With r²SCAN on HSE06 geometries, we obtain for Be on Si's site in 3C-SiC [F-43m] (3C polytype, charge -1, spin 1/2, about C3v symmetry, nucleus: C with 3 Si at 1.86 Å, with the most spin) a net spin on the atom (in its Voronoi cell) of 0.561 electrons.

Calculations on the reaction Si-OH + H2S → Si-SH + H2O of one molecule with one Si-OH bond in a-SiO₂ (1 OH per 6 Si, Si₃₆O₇₅H₆ supercell) (at one 1.62 Å bond picked as typical, with the attacked Si bonded to 4 O, and the leaving O to 1 H and 1 Si at an angle of 114° to the bond, at the transition state) with r²SCAN+rVV10 (remark: the glass is a bond-switching model; the highest of 2 saddles) yield an imaginary wavenumber with the rest of the glass held still of 130 cm-1, a distance from the attacked Si to the leaving O of 2.30 Å, a distance from the attacked Si to the molecule's S of 2.18 Å, a distance from the molecule's S to the transferred H of 2.39 Å and a distance from the leaving O to the transferred H of 0.97 Å.

With a collision-limit estimate on r²SCAN-D4//PBE0-D3(BJ), we obtain for the gas-phase reaction InMeF2 → InF2 + Me (remark: not checked against measurements) a log10 of an upper bound on the high-pressure rate constant in s⁻¹ (200 °C) of -8.9, a log10 of an upper bound on the high-pressure rate constant in s⁻¹ (300 °C) of -4.2 and a log10 of an upper bound on the high-pressure rate constant in s⁻¹ (400 °C) of -1.0.

Calculations on a Be–Be defect pair (Be_C–Be_C) in cubic C [No. 227] (charge 0, spin 1, about C3v symmetry, nucleus: Be with 6 C at 1.60 to 2.04 Å and 1 Be at 1.86 Å, part of the defect, 3.12 Å from the atom with the most spin) with hybrid DFT (HSE06) yield a principal ⁹Be hyperfine value (smallest in size) of -0.15 MHz, a principal ⁹Be hyperfine value (middle in size) of -0.15 MHz and a principal ⁹Be hyperfine value (largest in size) of 1.35 MHz.